compound; space group; case; method; remark; result
GaP; -; point defect Arᵢ, at the global minimum of its migration energy profile; r2SCAN; not checked against measurements; isotropic principal value of the elastic dipole (positive if it expands the crystal) (charge 0) 15.3 eV
Ge; -; (P_{Ge} + Sn_{Ge}) complex, lowest-energy structure taken separately for each charge; r2SCAN; -; isotropic principal value of the elastic dipole (positive if it expands the crystal) (charge +1, Fermi level at the valence band top) 3.6 eV
zinc-blende InP; F-43m; Mn on In's site, in its lowest form at each charge; HSE06; -; isotropic principal value of the elastic dipole (positive if it expands the crystal) (charge -1, Fermi level at the valence band top) -2.5 eV
ZnTe; -; point defect Co_{Zn}, lowest-energy structure taken separately for each charge; r2SCAN; not checked against measurements; isotropic principal value of the elastic dipole (positive if it expands the crystal) (charge 0) -1.2 eV